r2SCAN meta-GGA gives Ti diffusing interstitially in ordered Hf0.5Zr0.5O2 (Pc) (an ordered alloy, path: the lowest for long-range travel along one line, charge +2) (remark: depends on the cell's size; a change of spin could lower the barrier; a rival form or path lies close; the supercell may bias an open shell's anisotropy; not checked against measurements) a diffusion barrier at -1.5% volume change under isotropic (hydrostatic) strain of 2.990 eV, a diffusion barrier at +1.5% volume change under isotropic (hydrostatic) strain of 2.874 eV, a migration barrier Em (ε_biaxial = -2%, (001) plane) of 3.065 eV, a migration barrier Em (ε_biaxial = +2%, (001) plane) of 2.765 eV, an Em under [100] uniaxial stress at -1% strain of 2.998 eV and an Em under [100] uniaxial stress at +1% strain of 2.876 eV.

GGA-PBEsol predicts that vacancy-assisted diffusion of substitutional Au on Ti sites in TiN (titanium mononitride) (path: the lowest for long-range travel) (remark: not checked against measurements) has a diffusion barrier at -1.5% volume change under isotropic (hydrostatic) strain of 4.242 eV, a diffusion barrier at +1.5% volume change under isotropic (hydrostatic) strain of 3.974 eV, a lowest migration barrier over all orientations under -2% biaxial strain in the (001) plane of 4.257 eV, a lowest migration barrier over all orientations under +2% biaxial strain in the (001) plane of 3.680 eV, an activation energy for migration in the most favorable orientation, uniaxially stressed along [100] to -1% strain of 4.131 eV and an activation energy for migration in the most favorable orientation, uniaxially stressed along [100] to +1% strain of 4.026 eV.

GGA-PBEsol gives W migration by the vacancy mechanism in Mo (Im-3m) (path: the lowest for long-range travel, on Mo's site, paired with a vacancy of Mo) (remark: a rival form or path lies close; this method missed its lab check) a diffusion barrier at -1.5% volume change under isotropic (hydrostatic) strain of 1.531 eV, a diffusion barrier at +1.5% volume change under isotropic (hydrostatic) strain of 1.539 eV, a lowest migration barrier over all orientations under -2% biaxial strain in the (110) plane of 1.413 eV, a lowest migration barrier over all orientations under +2% biaxial strain in the (110) plane of 1.422 eV, an activation energy for migration in the most favorable orientation, uniaxially stressed along [100] to -1% strain of 1.528 eV and an activation energy for migration in the most favorable orientation, uniaxially stressed along [100] to +1% strain of 1.531 eV.

RPBE gives vacancy-assisted diffusion of substitutional Si on Co sites in hcp cobalt (P63/mmc) (path: the lowest for long-range travel within one plane) (remark: a rival form or path lies close; this method missed its lab check) a diffusion barrier at -1.5% volume change under isotropic (hydrostatic) strain of 0.707 eV, a diffusion barrier at +1.5% volume change under isotropic (hydrostatic) strain of 0.653 eV, a migration barrier Em (ε_biaxial = -2%, (001) plane) of 0.760 eV, a migration barrier Em (ε_biaxial = +2%, (001) plane) of 0.600 eV, an activation energy for migration in the most favorable orientation, uniaxially stressed along [100] to -1% strain of 0.659 eV and an activation energy for migration in the most favorable orientation, uniaxially stressed along [100] to +1% strain of 0.654 eV.

r2SCAN meta-GGA gives Ti diffusing interstitially in Si (silicon) (path: the lowest for long-range travel, charge +1) (remark: this method missed its lab check) a diffusion barrier at -1.5% volume change under isotropic (hydrostatic) strain of 2.023 eV, a diffusion barrier at +1.5% volume change under isotropic (hydrostatic) strain of 1.863 eV, a lowest migration barrier over all orientations under -2% biaxial strain in the (001) plane of 2.024 eV, a lowest migration barrier over all orientations under +2% biaxial strain in the (001) plane of 1.764 eV, an activation energy for migration in the most favorable orientation, uniaxially stressed along [110] to -1% strain of 1.934 eV and an activation energy for migration in the most favorable orientation, uniaxially stressed along [110] to +1% strain of 1.866 eV.

GGA-PBEsol predicts that vacancy-assisted diffusion of substitutional P on N sites in cubic zirconium mononitride (path: the lowest for long-range travel) (remark: a rival form or path lies close; not checked against measurements) has a diffusion barrier at -1.5% volume change under isotropic (hydrostatic) strain of 3.911 eV, a diffusion barrier at +1.5% volume change under isotropic (hydrostatic) strain of 3.725 eV, a lowest migration barrier over all orientations under -2% biaxial strain in the (001) plane of 3.638 eV, a lowest migration barrier over all orientations under +2% biaxial strain in the (001) plane of 3.093 eV, an activation energy for migration in the most favorable orientation, uniaxially stressed along [100] to -1% strain of 3.630 eV and an activation energy for migration in the most favorable orientation, uniaxially stressed along [100] to +1% strain of 3.656 eV.

r2SCAN meta-GGA predicts that Mg diffusing interstitially in β-silicon nitride (P63/m) (path: the lowest for long-range travel along one line, charge +2) (remark: not checked against measurements) has a diffusion barrier at -1.5% volume change under isotropic (hydrostatic) strain of 0.103 eV, a diffusion barrier at +1.5% volume change under isotropic (hydrostatic) strain of 0.100 eV, a migration barrier Em (ε_biaxial = -2%, (001) plane) of 0.125 eV, a migration barrier Em (ε_biaxial = +2%, (001) plane) of 0.080 eV, an Em under [100] uniaxial stress at -1% strain of 0.102 eV and an Em under [100] uniaxial stress at +1% strain of 0.096 eV.

r2SCAN meta-GGA gives Sn diffusing interstitially in monoclinic hafnium dioxide (path: the lowest for long-range travel within one plane, charge +4) (remark: a rival form or path lies close; not checked against measurements) a diffusion barrier at -1.5% volume change under isotropic (hydrostatic) strain of 2.602 eV, a diffusion barrier at +1.5% volume change under isotropic (hydrostatic) strain of 2.275 eV, a migration barrier Em (ε_biaxial = -2%, (001) plane) of 2.638 eV, a migration barrier Em (ε_biaxial = +2%, (001) plane) of 2.192 eV, an Em under [100] uniaxial stress at -1% strain of 2.537 eV and an Em under [100] uniaxial stress at +1% strain of 2.351 eV.

r2SCAN meta-GGA gives Cl diffusing interstitially in rutile stannic oxide (P42/mnm) (path: the lowest for long-range travel along one line, charge +1) (remark: a rival form or path lies close; not checked against measurements) a diffusion barrier at -1.5% volume change under isotropic (hydrostatic) strain of 0.576 eV, a diffusion barrier at +1.5% volume change under isotropic (hydrostatic) strain of 0.579 eV, a migration barrier Em (ε_biaxial = -2%, (001) plane) of 0.775 eV, a migration barrier Em (ε_biaxial = +2%, (001) plane) of 0.354 eV, an activation energy for migration in the most favorable orientation, uniaxially stressed along [100] to -1% strain of 0.588 eV and an activation energy for migration in the most favorable orientation, uniaxially stressed along [100] to +1% strain of 0.544 eV.

RPBE predicts that vacancy-assisted diffusion of substitutional Cu on Ni sites in Ni (nickel) (path: the lowest for long-range travel) (remark: a rival form or path lies close; this method missed its lab check) has a diffusion barrier at -1.5% volume change under isotropic (hydrostatic) strain of 1.106 eV, a diffusion barrier at +1.5% volume change under isotropic (hydrostatic) strain of 1.043 eV, a lowest migration barrier over all orientations under -2% biaxial strain in the (111) plane of 1.112 eV, a lowest migration barrier over all orientations under +2% biaxial strain in the (111) plane of 1.012 eV, an activation energy for migration in the most favorable orientation, uniaxially stressed along [100] to -1% strain of 1.039 eV and an activation energy for migration in the most favorable orientation, uniaxially stressed along [100] to +1% strain of 1.002 eV.

GGA-PBEsol gives vacancy-assisted diffusion of substitutional Ta on Co sites in CaF2-type cobalt disilicide (path: the lowest for long-range travel) (remark: a rival form or path lies close; not checked against measurements) a diffusion barrier at -1.5% volume change under isotropic (hydrostatic) strain of 2.697 eV, a diffusion barrier at +1.5% volume change under isotropic (hydrostatic) strain of 2.508 eV, a lowest migration barrier over all orientations under -2% biaxial strain in the (001) plane of 2.437 eV, a lowest migration barrier over all orientations under +2% biaxial strain in the (001) plane of 2.333 eV, an activation energy for migration in the most favorable orientation, uniaxially stressed along [100] to -1% strain of 2.551 eV and an activation energy for migration in the most favorable orientation, uniaxially stressed along [100] to +1% strain of 2.503 eV.

r2SCAN meta-GGA gives In diffusing interstitially in m-zirconium oxide (path: the lowest for long-range travel within one plane, charge +1) (remark: a rival form or path lies close; not checked against measurements) a diffusion barrier at -1.5% volume change under isotropic (hydrostatic) strain of 2.182 eV, a diffusion barrier at +1.5% volume change under isotropic (hydrostatic) strain of 2.031 eV, a migration barrier Em (ε_biaxial = -2%, (001) plane) of 1.925 eV, a migration barrier Em (ε_biaxial = +2%, (001) plane) of 2.181 eV, an Em under [100] uniaxial stress at -1% strain of 2.054 eV and an Em under [100] uniaxial stress at +1% strain of 2.146 eV.

r2SCAN meta-GGA gives Br migration by the interstitial mechanism in zinc-blende SiGe (F-43m) (an ordered alloy, path: the lowest for long-range travel, charge +1) (remark: a rival form or path lies close; an unconfirmed saddle; not checked against measurements) a diffusion barrier at -1.5% volume change under isotropic (hydrostatic) strain of 1.647 eV, a diffusion barrier at +1.5% volume change under isotropic (hydrostatic) strain of 1.588 eV, a lowest migration barrier over all orientations under -2% biaxial strain in the (001) plane of 1.477 eV, a lowest migration barrier over all orientations under +2% biaxial strain in the (001) plane of 1.478 eV, an activation energy for migration in the most favorable orientation, uniaxially stressed along [110] to -1% strain of 1.644 eV and an activation energy for migration in the most favorable orientation, uniaxially stressed along [110] to +1% strain of 1.648 eV.

r2SCAN meta-GGA predicts that vacancy-assisted diffusion of substitutional P on N sites in AlN (aluminum nitride) (path: the lowest for long-range travel within one plane, charge +1) (remark: a rival form or path lies close; not checked against measurements) has a diffusion barrier at -1.5% volume change under isotropic (hydrostatic) strain of 5.032 eV, a diffusion barrier at +1.5% volume change under isotropic (hydrostatic) strain of 4.849 eV, a migration barrier Em (ε_biaxial = -2%, (001) plane) of 4.931 eV, a migration barrier Em (ε_biaxial = +2%, (001) plane) of 4.847 eV, an activation energy for migration in the most favorable orientation, uniaxially stressed along [100] to -1% strain of 4.894 eV and an activation energy for migration in the most favorable orientation, uniaxially stressed along [100] to +1% strain of 4.893 eV.

r2SCAN meta-GGA gives vanadium diffusing interstitially in Ge (germanium) (path: the lowest for long-range travel, charge +2) (remark: a doubtful electronic state; this method missed its lab check) a diffusion barrier at -1.5% volume change under isotropic (hydrostatic) strain of 1.067 eV, a diffusion barrier at +1.5% volume change under isotropic (hydrostatic) strain of 0.943 eV, a lowest migration barrier over all orientations under -2% biaxial strain in the (001) plane of 1.069 eV, a lowest migration barrier over all orientations under +2% biaxial strain in the (001) plane of 0.875 eV, an activation energy for migration in the most favorable orientation, uniaxially stressed along [110] to -1% strain of 1.017 eV and an activation energy for migration in the most favorable orientation, uniaxially stressed along [110] to +1% strain of 0.965 eV.

r2SCAN meta-GGA gives Cu diffusing interstitially in hexagonal germanium oxide (path: the lowest for long-range travel along one line, charge +1) (remark: not checked against measurements) a diffusion barrier at -1.5% volume change under isotropic (hydrostatic) strain of 0.235 eV, a diffusion barrier at +1.5% volume change under isotropic (hydrostatic) strain of 0.222 eV, a migration barrier Em (ε_biaxial = -2%, (001) plane) of 0.256 eV, a migration barrier Em (ε_biaxial = +2%, (001) plane) of 0.205 eV, an activation energy for migration in the most favorable orientation, uniaxially stressed along [100] to -1% strain of 0.238 eV and an activation energy for migration in the most favorable orientation, uniaxially stressed along [100] to +1% strain of 0.214 eV.

r2SCAN meta-GGA gives vacancy-assisted diffusion of substitutional O on S sites in sphalerite (zinc(II) sulfide) (path: the lowest for long-range travel, charge +2) (remark: not checked against measurements) a diffusion barrier at -1.5% volume change under isotropic (hydrostatic) strain of 1.956 eV, a diffusion barrier at +1.5% volume change under isotropic (hydrostatic) strain of 1.772 eV, a lowest migration barrier over all orientations under -2% biaxial strain in the (001) plane of 1.879 eV, a lowest migration barrier over all orientations under +2% biaxial strain in the (001) plane of 1.739 eV, an activation energy for migration in the most favorable orientation, uniaxially stressed along [110] to -1% strain of 1.868 eV and an activation energy for migration in the most favorable orientation, uniaxially stressed along [110] to +1% strain of 1.831 eV.

r2SCAN meta-GGA predicts that H migration by the interstitial mechanism in zinc-blende CdTe (F-43m) (path: the lowest for long-range travel, charge +1) (remark: not checked against measurements) has a diffusion barrier at -1.5% volume change under isotropic (hydrostatic) strain of 0.503 eV, a diffusion barrier at +1.5% volume change under isotropic (hydrostatic) strain of 0.589 eV, a lowest migration barrier over all orientations under -2% biaxial strain in the (001) plane of 0.452 eV, a lowest migration barrier over all orientations under +2% biaxial strain in the (001) plane of 0.557 eV, an activation energy for migration in the most favorable orientation, uniaxially stressed along [110] to -1% strain of 0.498 eV and an activation energy for migration in the most favorable orientation, uniaxially stressed along [110] to +1% strain of 0.553 eV.

r2SCAN meta-GGA predicts that H diffusing interstitially in ZnTe (zinc telluride) (path: the lowest for long-range travel, charge +1) (remark: a rival form or path lies close; not checked against measurements) has a diffusion barrier at -1.5% volume change under isotropic (hydrostatic) strain of 0.425 eV, a diffusion barrier at +1.5% volume change under isotropic (hydrostatic) strain of 0.494 eV, a lowest migration barrier over all orientations under -2% biaxial strain in the (001) plane of 0.375 eV, a lowest migration barrier over all orientations under +2% biaxial strain in the (001) plane of 0.481 eV, an activation energy for migration in the most favorable orientation, uniaxially stressed along [110] to -1% strain of 0.422 eV and an activation energy for migration in the most favorable orientation, uniaxially stressed along [110] to +1% strain of 0.471 eV.

r2SCAN meta-GGA gives H migration by the interstitial mechanism in ZrSiO4 (I41/amd) (path: the lowest for long-range travel along one line, charge +1) (remark: not checked against measurements) a diffusion barrier at -1.5% volume change under isotropic (hydrostatic) strain of 0.368 eV, a diffusion barrier at +1.5% volume change under isotropic (hydrostatic) strain of 0.375 eV, a migration barrier Em (ε_biaxial = -2%, (001) plane) of 0.343 eV, a migration barrier Em (ε_biaxial = +2%, (001) plane) of 0.404 eV, an activation energy for migration in the most favorable orientation, uniaxially stressed along [100] to -1% strain of 0.395 eV and an activation energy for migration in the most favorable orientation, uniaxially stressed along [100] to +1% strain of 0.410 eV.

r2SCAN meta-GGA predicts that Ga migration by the interstitial mechanism in alpha-Al2O3 (R-3c) (path: the lowest for long-range travel, charge +1) (remark: a rival form or path lies close; not checked against measurements) has a diffusion barrier at -1.5% volume change under isotropic (hydrostatic) strain of 1.841 eV, a diffusion barrier at +1.5% volume change under isotropic (hydrostatic) strain of 1.845 eV, a migration barrier Em (ε_biaxial = +2%, (001) plane) of 1.886 eV and an activation energy for migration in the most favorable orientation, uniaxially stressed along [100] to -1% strain of 1.805 eV.

GGA-PBEsol predicts that vacancy-assisted diffusion of substitutional Ta on Al sites in Al (aluminum) (path: the lowest for long-range travel) (remark: this method missed its lab check) has a diffusion barrier at -1.5% volume change under isotropic (hydrostatic) strain of 2.147 eV, a diffusion barrier at +1.5% volume change under isotropic (hydrostatic) strain of 2.133 eV, a lowest migration barrier over all orientations under -2% biaxial strain in the (111) plane of 2.096 eV, a lowest migration barrier over all orientations under +2% biaxial strain in the (111) plane of 2.095 eV, an activation energy for migration in the most favorable orientation, uniaxially stressed along [100] to -1% strain of 2.112 eV and an activation energy for migration in the most favorable orientation, uniaxially stressed along [100] to +1% strain of 2.059 eV.

r2SCAN meta-GGA predicts that Ni migration by the interstitial mechanism in β-Ga2O3 (C2/m) (path: the lowest for long-range travel along one line, charge +1) (remark: a rival form or path lies close; the supercell may bias an open shell's anisotropy; not checked against measurements) has a diffusion barrier at -1.5% volume change under isotropic (hydrostatic) strain of 0.076 eV, a diffusion barrier at +1.5% volume change under isotropic (hydrostatic) strain of 0.091 eV, a migration barrier Em (ε_biaxial = -2%, (001) plane) of 0.065 eV, a migration barrier Em (ε_biaxial = +2%, (001) plane) of 0.081 eV, an Em under [100] uniaxial stress at -1% strain of 0.088 eV and an Em under [100] uniaxial stress at +1% strain of 0.080 eV.

r2SCAN meta-GGA predicts that W diffusing interstitially in diamond (carbon) (path: the lowest for long-range travel, charge 0) (remark: a rival form or path lies close; this method missed its lab check) has a diffusion barrier at -1.5% volume change under isotropic (hydrostatic) strain of 4.105 eV, a diffusion barrier at +1.5% volume change under isotropic (hydrostatic) strain of 3.841 eV, a lowest migration barrier over all orientations under +2% biaxial strain in the (001) plane of 3.609 eV, an activation energy for migration in the most favorable orientation, uniaxially stressed along [110] to -1% strain of 3.774 eV and an activation energy for migration in the most favorable orientation, uniaxially stressed along [110] to +1% strain of 3.901 eV.